Simulation summary

Calculations on H2S adsorbed on α-cristobalite SiO2(101) with 4.9 Si-H per nm² (molecular adsorbate, areal density 0.61 nm⁻²) with r²SCAN+rVV10 yield a deformation energy of the surface of 0.00 eV, a deformation energy of the adsorbate of 0.00 eV, an interaction energy of the deformed adsorbate and surface of -0.22 eV, a nonlocal dispersion term of the adsorption energy of -0.11 eV, a zero-point energy change on adsorption of 0.04 eV and a highest harmonic wavenumber of the adsorbate of 2707 cm-1.